Simulation summary

Zr4CN3 (space group #166) by DFT-r2SCAN → nearest neighbours (Zr–N) 2.29 Å, nearest neighbours (Zr–C) 2.30 Å
CaMgSn2Se4 (space group #10) by r2SCAN+rVV10 → nearest neighbours (Mg–Se) 2.83 Å, nearest neighbours (Ca–Se) 2.91 Å, nearest neighbours (Sn–Se) 2.97 Å
Ba2PaVO6 (space group #225) by DFT-r2SCAN → nearest neighbours (V–O) 2.03 Å, nearest neighbours (Pa–O) 2.17 Å, nearest neighbours (Ba–O) 2.97 Å
Sc4Pt2ZnGa (space group R-3m) by DFT-r2SCAN → nearest neighbours (Sc–Pt) 2.84 Å, nearest neighbours (Sc–Zn) 2.86 Å, nearest neighbours (Sc–Ga) 2.87 Å
RbCuCl4 (space group #14) by r2SCAN+rVV10 → nearest neighbours (Cu–Cl) 2.15 Å, nearest neighbours (Rb–Cl) 3.29 Å
V3Ir3Pt2 (space group Immm) by DFT-r2SCAN → nearest neighbours (V–Ir) 2.65 Å, nearest neighbours (Pt–Pt) 2.68 Å
RbRa2AtO6 (space group R-3) by DFT-r2SCAN → nearest neighbours (At–O) 2.00 Å, nearest neighbours (Rb–O) 2.69 Å, nearest neighbours (Ra–O) 2.79 Å
BaNi2Sn2O7 (space group #139) by r2SCAN+U → nearest neighbours (Sn–O) 2.02 Å, nearest neighbours (Ni–O) 2.08 Å, nearest neighbours (Ba–O) 2.94 Å